KPuP₂S₇ (space group P2₁/c, No. 14) by r2SCAN -> magnetization M 0.45 Bohr magnetons per atom
Na₄Yb₂GeP₄ (space group Cc, No. 9) by r2SCAN -> E_f -0.78 eV/atom